Simulation summary

Formula	Symmetry	Theory	Result
wolframite-type nickel molybdate	-	r2SCAN+U	magnetic moment 0.00 μB per atom
(100) CoHf5Sb2 surface	I4/mcm, tetragonal	r²SCAN	surface energy 1.26 J/m²